DFT results

CuHg2AlS4 (I-4) | r2SCAN+rVV10 | ΔH_f: -0.59 eV/atom
Sc7Cu2Te2 (Imm2) | r2SCAN meta-GGA (remark: the magnetic order is undecided) | total magnetic moment per atom: 0.18 μB/atom
B27-titanium monoboride, (112) surface plane | r2SCAN meta-GGA | E_vac − E_F: 3.79 eV
Fe2ReAl (P4/mmm), (001) surface plane | r2SCAN meta-GGA | surface energy: 2.07 J/m2
BaMg11 (I41/amd), (210) surface plane | r2SCAN meta-GGA | surface energy: 0.74 J/m2
Be32Se31I (P-43m) | r2SCAN meta-GGA | atomic volume: 17.4 Å^3/atom
K2HfI6 (C2/m) | r2SCAN+rVV10 | theoretical density: 4.62 g/cm³ | signed distance to the hull of all other phases (positive above): 16 meV per atom | cohesive energy E_c: 3.26 eV/atom
LiRh2Si2 (P4/mbm), (201) surface plane | DFT (PBEsol) | surface energy: 1.61 J/m2
Ru4Rh5 (I4/mmm) | r2SCAN meta-GGA | shear modulus G: 188 GPa | Young's modulus (Y): 468 GPa
Zn2GeSiP4 (I-4), (211) surface plane | r2SCAN+rVV10 | surface energy: 1.18 J/m2
K2Ca2Si2O7 (P-31m) | r2SCAN meta-GGA | ΔH_f: -2.96 eV/atom
SrGa2Si2O8 (C2/c) | r2SCAN meta-GGA | total magnetic moment per atom: 0.00 μB/atom
Mg3Hg2Se5 (C2) | G₀W₀@r2SCAN | calculated G0W0 band gap: 2.42 eV
B2 RhGa (Pm-3m) | revTPSS | theoretical density: 10.68 g/cm³ | DOS at E_F: 0.30 per eV per atom
ScSbTe3 (R3m) | HSE06 hybrid DFT | calculated direct gap E_g^dir: 1.01 eV
Ir3Si2 (P-3m1), (10-13) surface plane | r2SCAN meta-GGA | surface energy: 2.38 J/m2
Ca9Sn3O2 (P-3m1), (01-12) surface plane | r2SCAN meta-GGA | r2SCAN E_ads(NH3, molecular): -0.89 eV
Zn2AlO2N (Pca21) | r2SCAN+rVV10 | calculated energy band gap: 2.08 eV
Pu2Rh2Bi (P4/mbm) | r2SCAN+rVV10 | theoretical density: 13.98 g/cm³ | signed distance to the hull of all other phases (positive above): 19 meV per atom | cohesive energy E_c: 4.95 eV/atom | DOS at E_F: 1.15 per eV per atom
Cd3Te2Se (I-4m2) | r2SCAN+rVV10 | ΔH_f: -0.57 eV/atom
AgPbBr3 (R3c) | HSE06 hybrid DFT | calculated energy band gap: 3.39 eV
K4SrI6 (R-3c), (10-10) surface plane | r2SCAN+rVV10 | surface energy: 0.22 J/m2
C6H12O8·H2O (P-1) | HSE06 hybrid DFT | calculated energy band gap: 7.23 eV
Zr2Se (Pnnm), (100) surface plane | r2SCAN+rVV10 | surface energy: 1.40 J/m2
kesterite-type copper zinc silicon selenide | r2SCAN+rVV10 | ΔH_f: -0.48 eV/atom
tetragonal diplatinum silicide | DFT (PBEsol) | theoretical density: 15.14 g/cm³ | signed distance to the hull of all other phases (positive above): -75 meV per atom | DOS at E_F: 0.25 per eV per atom [measured: density = 16.268 g/cm³ (X-ray)]
Ge2SiSe6 (C2/c) | r2SCAN+rVV10 | theoretical density: 4.48 g/cm³ | signed distance to the hull of all other phases (positive above): 51 meV per atom | cohesive energy E_c: 3.56 eV/atom
Zr2Cr4Si5 (Ibam), spin-restricted | r2SCAN meta-GGA | ΔH_f: -0.45 eV/atom
Rb2SiAs2 (Ibam), (130) surface | r2SCAN meta-GGA | surface energy: 0.21 J/m2
Ta2Ru (I4/mmm), (116) surface plane | r2SCAN meta-GGA | surface energy: 2.78 J/m2
beta-germanium disulfide (P21/c), B_Ge defect | the study of a defect (r2SCAN+rVV10, along one configuration coordinate) | full width at half-maximum (FWHM) of the defect-related PL band at 300 K: 0.51 eV | Huang–Rhys parameter S of the defect center: 19.9
chromium dinitride (CrN2) (P63/mmc) | HSE06 hybrid DFT | calculated direct gap E_g^dir: 0.72 eV